Compound, Space group, Case, Method, Remark, Result
BaPdAuGe2, P4/nmm, -, DFT-r2SCAN, -, magnitude of e²qQ/h at the Pd site 5.25 MHz; frequency of the uppermost Pd NQR line 1.57 MHz; principal component of the electric field gradient at the gold site 2.80 ×10²¹ V/m²; electric field gradient asymmetry η at the gold nucleus 0.00; magnitude of e²qQ/h at the Au site 37.1 MHz; frequency of the uppermost Au NQR line 18.5 MHz
BaAu2Ge2, I4/mmm, -, DFT-r2SCAN, -, magnitude of e²qQ/h at the Au site 39.9 MHz; frequency of the uppermost Au NQR line 20.0 MHz
BaPtBiSb, "Cmcm, no. 63", -, r2SCAN+rVV10, -, principal component of the electric field gradient at the platinum site -5.39 ×10²¹ V/m²; electric field gradient asymmetry η at the platinum nucleus 0.69
NiPd2, "Immm, no. 71", -, DFT-r2SCAN, -, spin polarization of the density of states at the Fermi level -68 %
chalcostibite CuSbS2, -, -, r2SCAN+rVV10 and r2SCAN, -, polaronic hole mass 3.8 m0
HfNbMn, Imma, -, r2SCAN with spin–orbit coupling, -, magneto-crystalline anisotropy energy density K_MCA 1.39 MJ/m³; magneto-crystalline anisotropy energy E_MCA 0.46 meV per magnetic atom
AgGaCr4S8, "F-43m, no. 216", -, r2SCAN with spin–orbit coupling, -, local orbital moment on Cr for spin quantisation along the c axis -0.017 μB
Sr2ZnRhO6, "P21/c, no. 14", at a temperature of 300 K, DFT-r2SCAN, -, lattice thermal conductivity κL 2.3 W/m·K; kL (no isotope scattering) 2.4 W/m·K; lattice thermal conductivity including grain-boundary scattering (100 nm grains) 2.0 W/m·K; lattice contribution to the thermal diffusivity 0.84 mm²/s; mode-heat-capacity-weighted average anharmonic linewidth as a percentage of frequency 4.2; cubic-to-harmonic force ratio in percent at classical thermal displacements 18
ordered HgTe0.8Se0.2, "R3m, no. 160", -, HSE06 with spin–orbit coupling, -, undoped electrical conductivity over relaxation time along the c axis at 300 K 0.36 ×10¹⁸ per Ω m s; undoped electrical conductivity over relaxation time along the c axis at 600 K 1.1 ×10¹⁸ per Ω m s; undoped electrical conductivity over relaxation time along the c axis at 900 K 2.0 ×10¹⁸ per Ω m s
MoFeNiPt, "I-4m2, no. 119", -, r2SCAN with spin–orbit coupling, -, local orbital moment on Mo for spin quantisation along the c axis 0.011 μB; local orbital moment on Ni for spin quantisation along the c axis -0.003 μB; Mo orbital moment for magnetization along [110] -0.002 μB; Fe orbital moment for magnetization along [110] 0.063 μB
Nd3Os4Ge13, "Pm-3n, no. 223", Os-189 Moessbauer spectrometry, DFT-r2SCAN, -, Os quadrupole interaction eQV_zz 3.92 mm/s; principal component of the electric field gradient at the osmium site 5.51 ×10²¹ V/m²; electric field gradient asymmetry η at the osmium nucleus 0.00
NaAuP2, "C2/c, no. 15", -, DFT-r2SCAN, -, principal component of the electric field gradient at the gold site -71.0 ×10²¹ V/m²; electric field gradient asymmetry η at the gold nucleus 0.11
Sr3FeGe2O9, P-3m1, -, r2SCAN+U, -, elastic stiffness C14 23.8 GPa
TiMn4Al3, P4/mmm, -, r2SCAN with spin–orbit coupling, -, magneto-crystalline anisotropy energy density K_MCA 0.093 MJ/m³; magneto-crystalline anisotropy energy E_MCA 0.017 meV per magnetic atom; μ₀H_a 0.21 T; magnetic hardness parameter κ 0.30; theoretical limit of the magnetic energy product (BH)_max 153 kJ/m³
CsPb(BF4)Cl2, P-4m2, -, r2SCAN shifted to the HSE06 gap with spin–orbit coupling, -, absorption threshold for vertical transitions at α = 10 μm⁻¹ 4.05 eV
CuS(0001) [P63/mmc] on a MgPSe3(0001) [R-3] substrate, -, -, r2SCAN+rVV10, this method failed a lab check: work of separation, W_sep 0.40 J/m^2
Sr2Ag3In4Sn, "P-4m2, no. 115", -, DFT-r2SCAN, -, K/μ 3.81
Sr2Ni15Zn2, R-3m, -, r2SCAN with spin–orbit coupling, -, magneto-crystalline anisotropy energy density K_MCA 2.03 MJ/m³; magneto-crystalline anisotropy energy E_MCA 0.21 meV per magnetic atom; μ₀H_a 15 T; magnetic hardness parameter κ 4.69; theoretical limit of the magnetic energy product (BH)_max 23 kJ/m³
MgCd4Se5, R3m, -, r2SCAN with spin–orbit coupling, -, intrinsic Seebeck coefficient at 600 K -816 μV K⁻¹
V4CrMn5, "P4/mmm, no. 123", -, r2SCAN with spin–orbit coupling, -, magneto-crystalline anisotropy energy density K_MCA 0.068 MJ/m³; magneto-crystalline anisotropy energy E_MCA 0.0058 meV per magnetic atom
Sr2MnMoO6, I4/m, -, r2SCAN+U, -, √⟨u²⟩ per Cartesian component for Sr at 298 K 0.086 Å; √⟨u²⟩ per Cartesian component for Mn at 298 K 0.061 Å; √⟨u²⟩ per Cartesian component for Mo at 298 K 0.058 Å; √⟨u²⟩ per Cartesian component for O at 298 K 0.095 Å
Pd7Pt2, "P-31m, no. 162", -, r2SCAN with spin–orbit coupling, -, local orbital moment on Pt for spin quantisation along the c axis 0.165 μB; Pt orbital moment for magnetization along [1 −1 0] 0.187 μB
Tl2ZrS3, P21/m, -, HSE06 with spin–orbit coupling, -, "thermoelectric power of the undoped crystal along its lowest-resistivity direction at 600 K 888 μV K⁻¹; S (undoped, second-best conducting axis, 600 K) -628 μV K⁻¹; thermoelectric power of the undoped crystal along its least conducting principal axis at 600 K -4 μV K⁻¹"
Fe2TiAl, "P4/mmm, no. 123", -, r2SCAN with spin–orbit coupling, -, magneto-crystalline anisotropy energy density K_MCA -0.47 MJ/m³; magneto-crystalline anisotropy energy E_MCA -0.077 meV per magnetic atom